DFT results

Formula	Space group	Method	Electronic density of states near the Fermi level (within about 0.4 eV) [states/eV per atom]
LaAg3Al2	P6/mmm	MS2	0.569